DFT results

compound  symmetry  theory  electron effective mass [electron masses]
PtSnS₂Se  C2/m  optB88-vdW  0.36
Al₃AsSb₂  I-4m2  PBEsol  0.13
Ga₂GeSe  I-42d  PBEsol  0.02
CsNaPH  P3m1  r²SCAN  0.35